r2SCAN+rVV10 predicts that the etch step (*Si)GeHCl2 + HF(g) + H2O(g) → *SiH + GeHCl2F(g) + H2O(g) (HF breaking the last Ge-Si back bond, with H2O as the proton's relay) on Si(111), with one H on each top Si atom (1.15 nm² cell) has a change in the cell's outward dipole (at the transition state, from the surface before the step) of 0.27 e Å, a Hirshfeld charge of the reacting Si atom (at the transition state) of -0.06 e, a Hirshfeld charge of the reacting Ge atom (at the transition state) of 0.38 e, a Hirshfeld charge of the reacting F atom (at the transition state) of -0.20 e, a Hirshfeld charge of the reacting O atom (at the transition state) of -0.09 e and a change in the cell's outward dipole (after the step, with any gaseous product gone, from the surface before the step) of 0.31 e Å.